Simulation summary

Formula & Space group & Theory & Remark & Result \\
\hline
Sc$_{15}$GdO$_{24}$ & P1 & DFT-r2SCAN & the magnetic order is undecided & largest atomic magnetic moment 6.83 μB; saturation magnetic polarisation J$_s$ 0.16 T; energy change from FM to the most stable non-FM ordering 0.0 meV per magnetic atom \\
Zr$_3$Ca$_2$Ge$_4$ & P4$_1$2$_1$2 & DFT-r2SCAN & the magnetic order is undecided & largest atomic magnetic moment 0.07 μB; saturation magnetic polarisation J$_s$ 0.02 T; Fermi-level spin polarization magnitude 1 %; energy change from FM to the most stable non-FM ordering 0.6 meV per magnetic atom \\
Sr6CuNi4O15 & C2 & DFT-r2SCAN & - & largest atomic magnetic moment 0.61 μB; saturation magnetic polarisation J$_s$ 0.00 T; energy change from FM to the most stable non-FM ordering -3 meV per magnetic atom \\
PbMn4O7(SeO3) & P1 & r2SCAN+U+rVV10 & the magnetic order is undecided & largest atomic magnetic moment 3.25 μB; saturation magnetic polarisation J$_s$ 0.11 T; energy change from FM to the most stable non-FM ordering -21 meV per magnetic atom \\
Al$_3$NiSi$_2$O$_{10}$ & Pca2$_1$ & DFT-r2SCAN & the magnetic order is undecided & largest atomic magnetic moment 0.91 μB; saturation magnetic polarisation J$_s$ 0.07 T; energy change from FM to the most stable non-FM ordering 0.0 meV per magnetic atom \\
Co$_6$B$_2$As & Immm & DFT-r2SCAN & - & largest atomic magnetic moment 1.37 μB; saturation magnetic polarisation J$_s$ 0.99 T; Fermi-level spin polarization magnitude 28 %; energy change from FM to the most stable non-FM ordering 27 meV per magnetic atom \\
VGd$_2$O$_2$Se$_2$ & R-3m & DFT-r2SCAN & - & largest atomic magnetic moment 6.86 μB; saturation magnetic polarisation J$_s$ 0.00 T; energy change from FM to the most stable non-FM ordering -25 meV per magnetic atom \\
Al$_3$FeAc$_4$O$_{12}$ & Im-3m & DFT-r2SCAN & - & largest atomic magnetic moment 3.91 μB; saturation magnetic polarisation J$_s$ 0.00 T; energy change from FM to the most stable non-FM ordering -1 meV per magnetic atom \\
Ta$_{16}$Al$_7$BeO$_{48}$ & Cmmm & DFT-r2SCAN & - & largest atomic magnetic moment 0.18 μB; saturation magnetic polarisation J$_s$ 0.02 T \\
Ag$_2$Sr$_2$O$_5$ & P4$_2$/m & DFT-r2SCAN & the magnetic order is undecided & largest atomic magnetic moment 0.35 μB; saturation magnetic polarisation J$_s$ 0.04 T; Fermi-level spin polarization magnitude 13 %; energy change from FM to the most stable non-FM ordering 0.0 meV per magnetic atom \\
CuSiO$_3$ (copper(II) metasilicate) & Pmma & r2SCAN+rVV10 & - & largest atomic magnetic moment 0.71 μB; saturation magnetic polarisation J$_s$ 0.00 T; energy change from FM to the most stable non-FM ordering -3 meV per magnetic atom \\
Sn$_4$MnCd$_3$Ag$_8$Te$_{12}$S$_4$ & Pm & r2SCAN+rVV10 & - & largest atomic magnetic moment 4.18 μB; saturation magnetic polarisation J$_s$ 0.00 T; energy change from FM to the most stable non-FM ordering -9 meV per magnetic atom \\